With HSE06 hybrid DFT, we obtain for O_i point defect near the interface of a-Al₂O₃ on a-InGaZn₄O₇ (0.3 Å into the amorphous Al2O3 from interface 2, bonded to 1 Al + 1 O at charge 0, bonded to 2 Al + 1 Ga at charge -2) (remark: one site in one model; a metastable level; not converged with the cell's size; this method missed its lab check) a Fermi level above the amorphous InGaZn₄O₇ VBM at which charge states 0 and -1 have equal formation energy of 1.86 eV, a (0/-1) charge transition level below the CBM of amorphous InGaZn₄O₇ of 0.62 eV, a Fermi level above the amorphous Al₂O₃ VBM at which charge states 0 and -1 have equal formation energy of 1.94 eV, a (0/-1) charge transition level below the CBM of amorphous Al₂O₃ of 3.50 eV, a Fermi level above the amorphous InGaZn₄O₇ VBM at which charge states -1 and -2 have equal formation energy of 1.45 eV and a (-1/-2) charge transition level below the CBM of amorphous InGaZn₄O₇ of 1.03 eV.
Calculations on nitrogen on the oxygen site with added hydrogen near the interface of a-HfO₂ on a-InGaZn₄O₇ (within non-crystalline InGaZn₄O₇, 6.7 Å from interface no. 1) with TASK (remark: one site in one model; one charge is only metastable; the glass itself may hold the carrier; the passivant doesn't stay bonded at the defect; the same calculation in HSE06 missed its lab check) yield a Fermi level above the amorphous InGaZn₄O₇ VBM at which charge states +1 and 0 have equal formation energy of -0.13 eV.